Computed values

Q: What does optB88-vdW//rev-vdW-DF2 give for the surface reaction cyclo[C(CC)CCHCCHCH](ads) → cyclo[C(CC)CCCCHCH](ads) + H(ads) on Ru(10-11) (remark: the same calculation in rev-vdW-DF2 missed its lab check)?
A: The activation barrier relative to the adsorbed reactant is 1.07 eV.

Q: What does rev-vdW-DF2 give for CHNH2* → NH2* + CH* on Rh(111) (remark: this method missed its lab check)?
A: The activation barrier relative to the adsorbed reactant is 1.04 eV.

Q: What does optB88-vdW//rev-vdW-DF2 give for the decomposition of surface-bound CH2C(O)CHC to surface-bound CHC(O)CHC and hydrogen adatom on Mo(110) (remark: the same calculation in rev-vdW-DF2 missed its lab check)?
A: The activation barrier relative to the adsorbed reactant is 0.89 eV.

Q: What does r2SCAN+rVV10//rev-vdW-DF2 give for CH3C(O)2CHC(CH3)O* dissociation to acac* and O* on Ir(111) (acac: acetylacetonate) (remark: the same calculation in rev-vdW-DF2 missed its lab check)?
A: The activation barrier relative to the adsorbed reactant is 0.83 eV.